{"formula": "V_O with 2 added H near the m-HfO2(001)/a-SiO2 interface", "case": "located in the monoclinic-phase HfO2, 1.5 Å off interface #1", "xc": "DFT (r2SCAN)", "remark": "one site in one model; shallow levels aren't counted; the passivant doesn't stay bonded at the defect; includes a wider rearrangement of the stack; its depth differs with its charge", "most stable charge state for E_F at the valence band maximum of monoclinic HfO2 [e]": 4, "lowest-energy charge state with E_F at the CBM of monoclinic HfO2 [e]": -1}